- IrCo2Al4 in R-3m, #166, neutral N(i) center, supercell size: 28 atoms: DFT-HSE06 density of states within about 0.4 eV of the Fermi level 0.380 states/eV per atom
- Mn2Fe7Co in P1: BEEF-vdW density of states within about 0.4 eV of the Fermi level 1.035 states/eV per atom, spin polarisation near the Fermi level 29.28 %, largest spin moment on one atom 2.352 μB
- MgAu6 in P4/mmm, #123, neutral V(Au) center (12-fold site), supercell size: 28 atoms: HISS density of states within about 0.4 eV of the Fermi level 0.238 states/eV per atom
- Zr8C4O3 in C2/m, #12, neutral V(Zr) center (next to 3 C and 2 O), supercell size: 30 atoms: DFT-r2SCAN density of states within about 0.4 eV of the Fermi level 0.291 states/eV per atom
- MgFePd6 in P4/mmm, #123, Ag(Mg) center, 1 out of 4: DFT-r2SCAN density of states within about 0.4 eV of the Fermi level 0.759 states/eV per atom, spin polarisation near the Fermi level -24.88 %, largest spin moment on one atom 3.549 μB
- Mg3La3AuIn2 in P31m, #157, neutral V(La) center, supercell size: 27 atoms: DFT-HSE06 density of states within about 0.4 eV of the Fermi level 0.713 states/eV per atom
- Cr3Ir in Pm-3n, #223, Mg(Ir) center, 12.5% Mg substitution: r²SCAN-L density of states within about 0.4 eV of the Fermi level 1.307 states/eV per atom
- Ca3Zn in Pnma, #62: DFT (LDA) density of states within about 0.4 eV of the Fermi level 1.064 states/eV per atom
- RhPd8 in I4/mmm, #139: MS-PBEl density of states within about 0.4 eV of the Fermi level 1.708 states/eV per atom
- La4Ga3Sn in Pmm2, #25: DFT-r2SCAN density of states within about 0.4 eV of the Fermi level 0.859 states/eV per atom
- ordered Sn0.2Ge0.6Si0.2 in P1, #1, neutral V(Ge) center (next to 4 Sn), supercell size: 30 atoms: DFT-HSE06 density of states within about 0.4 eV of the Fermi level 0.182 states/eV per atom
- TaMo2CN2 in P-6m2, #187: rMS-RPBEl density of states within about 0.4 eV of the Fermi level 0.304 states/eV per atom
- Ca4PdAg in P4/mcc, #124, Ni(Pd) center, 1 out of 4: r²SCAN+rVV10 density of states within about 0.4 eV of the Fermi level 0.649 states/eV per atom
- TiPtPd in Pnma, #62, neutral V(Pt) center, supercell size: 24 atoms: r²SCAN+SOC density of states within about 0.4 eV of the Fermi level 0.651 states/eV per atom
- FeIr3Rh12 in P4/mmm, #123, Ag(Rh) center (site 1 of 5), 8.33% Ag substitution: DFT-PBEsol density of states within about 0.4 eV of the Fermi level 1.214 states/eV per atom, spin polarisation near the Fermi level -1.70 %, net spin moment of the cell 3.747 μB, largest spin moment on one atom 3.082 μB
- Sr3Al2SnO9 in P-3m1: OFR2 (remark: doubtful: the average over energy may be far from the value at the Fermi level itself, and can even change the other way) density of states within about 0.4 eV of the Fermi level 0.581 states/eV per atom